Simulation summary

DFT (LDA) predicts that ZnSiN2 (No. 187) has an average volume per atom of 11 Å³ per atom.

PET-OMat-S (machine-learned potential) predicts that Sb2Cl3Br3 (Pm) (remark: doubtful: it includes the strain energy of another functional's geometry) has a heat of formation of -0.9 eV per atom.

GW (G0W0 from PBE) gives W2SSe3 (P3m1) a calculated band gap of 1.2 eV.

MACE-MPA-0 (machine-learned potential) predicts that Ir2NiCu3 (No. 164) has a Voigt–Reuss–Hill shear modulus of 82.06 GPa, a Young's modulus E in the Hill approximation of 216.9 GPa, an elastic stiffness constant C11 of 362.7 GPa, an elastic stiffness constant C12 of 168.1 GPa, an elastic stiffness constant C13 of 119.7 GPa and an elastic stiffness constant C33 of 301.6 GPa.

rev-vdW-DF2 gives ordered GaSe0.75S0.25 (No. 156) (applied [11-20]–[0001] shear of +3.6%) a CBM effective mass of 0.13 mₑ.

PW91 gives InBSb2 (R3m) a near-Fermi-level density of states (DOS, window half-width ≈ 0.2 eV) of 0.173 states/eV per atom and a mean Fermi velocity ⟨vF⟩ of 4.229 10⁵ m/s.

DFT-PBEsol gives LiScS2 (No. 12) (cell parameters taken from LiVS2) a ⟨dNN⟩ of 2.449 Å and an average Sc-site bond length (6 nearest neighbors) of 2.471 Å.

GFN1-xTB (tight binding) gives Co3NiSi8 (Pmmm) (+2% uniaxial strain along [001]) an energy relative to the unstrained structure of 1.732 meV/atom and a uniaxial stress σ (positive in tension) of 2.161 GPa.

PET-OMAD-S (machine-learned potential) gives SnCd2Se3 (I4/mmm) an elastic stiffness constant C44 of 19.48 GPa.

WC predicts that ordered CdSnS1.5Te0.5 (No. 47) (P = 3 GPa) has an average volume per atom of 23 Å³ per atom.

DFT-PBEsol predicts that double perovskite Cs2AgInBr6 (P = 6 GPa) has an average volume per atom of 28 Å³ per atom.

DFT-PBEsol gives Ga3Sn (No. 8) a heat of formation of 0.0 eV per atom.

DFT-PBEsol predicts that ordered MnZr0.5Ti0.5O3 (No. 146) (ε_[1-100] = +1%, uniaxial) (remark: doubtful) has a hole effective mass mh* harmonically averaged over directions of 5.952 mₑ.

DFT (LDA) predicts that wurtzite AlSb has a hole effective mass mh* harmonically averaged over directions of 0.214 mₑ. Experiment gives AlSb (zincblende, F-43m) a hole mass of 0.4 m_e (300 K).

DFT (LDA) predicts that nickeline (NiAs) (P63/mmc) has a near-Fermi-level density of states (DOS, window half-width ≈ 0.2 eV) of 0.555 states/eV per atom and a mean Fermi velocity ⟨vF⟩ of 5.777 10⁵ m/s.

rev-vdW-DF2 predicts that W2SSe2Te (Cm) has a calculated minimum vertical band gap of 1.179 eV.